Compound, Space group, Method, Energy offset between the first and second valence bands [eV]
monoclinic Cs₂Ca₃Cl₈, C2/m, r2SCAN+rVV10, 0.00
rhombohedral KBi(SO₄)₂, R32, r2SCAN meta-GGA, 0.00
monoclinic GaH₂(BH₄), C2/c, r2SCAN+rVV10, 0.00
BaSn4(PO4)6, R-3, r2SCAN meta-GGA, 0.00
trigonal Sr₃MgGe₂O₈, P3̄m1, r2SCAN meta-GGA, 0.08
monoclinic Na₃Y₂ScSe₆, C2/m, r2SCAN+rVV10, 0.00
orthorhombic SrNdCuS₃, Pnma, r2SCAN meta-GGA, 0.00
tetragonal FrSn₂Cl₅, I4/mcm, r2SCAN+rVV10, 0.00
orthorhombic Rb₂AgTaS₄, Fddd, r2SCAN+rVV10, 0.00
tetragonal Sr₂ScHO₃, P4/nmm, r2SCAN meta-GGA, 0.29
monoclinic K₃DyY₂S₆, C2/m, r2SCAN+rVV10, 0.00
CsPbAs, R3m, r2SCAN+rVV10, 0.70
monoclinic C₄H₉N, P2₁/c, r2SCAN+rVV10, 0.00
tetragonal Ca₂CuScO₃Se, P4/nmm, r2SCAN meta-GGA, 0.00
monoclinic ZnGe(PO₄)₂, C2/m, r2SCAN meta-GGA, 0.55
monoclinic NaLi₃Ti₂O₆, C2/m, r2SCAN meta-GGA, 0.00
KNaSnS3, Cmcm, r2SCAN+rVV10, 0.00
Cs4CdSb2, R-3m, r2SCAN+rVV10, 0.23
TlSbO3, P-31c, r2SCAN+rVV10, 0.56
orthorhombic NaSmSiO₄, Pnma, r2SCAN meta-GGA, 0.00
rhombohedral LaMg₃Sb₃, R3̄, r2SCAN+rVV10, 0.11
orthorhombic BaBi₂S₄, Cmcm, r2SCAN+rVV10, 0.11
La2Si4CN6, Pnma, r2SCAN meta-GGA, 0.02
trigonal CaMg₅P₄, P3̄m1, r2SCAN meta-GGA, 0.23